Formula  Space group  Theory  Result
CsC  P6̄2m, #189  DFT-PBEsol  static dielectric constant ε_0 10.6
Ta2BeCo3  R-3m  DFT-HSE06  calculated energy band gap 0.00 eV